Calculated properties

B2Ni5 (C2/c, No. 15), Zn interstitial by DFT-r2SCAN -> Δμ_tot of the cell upon incorporation of a single Zn atom 0.00 μB
orthorhombic triiron boride (Pnma, No. 62), Zn interstitial by DFT-r2SCAN -> Δμ_tot of the cell upon incorporation of a single Zn atom -0.22 μB